Simulation summary

transition-state theory on r2SCAN+rVV10 predicts that an isolated Ru atom on Cu(100) precovered with 1/4 monolayer of C (remark: not checked against measurements; the adatom is metastable, as it's lower once it enters or rearranges the surface; the added element's arrangement is assumed; the prefactor is assumed, and may be tenfold off) has a hopping rate per path in the easiest direction at 25 °C of 420000 s⁻¹, a hopping rate per path in the easiest direction at 100 °C of 1.5e+07 s⁻¹, a hopping rate per path in the easiest direction at 250 °C of 9e+08 s⁻¹ and a hopping rate per path in the easiest direction at 400 °C of 9.4e+09 s⁻¹.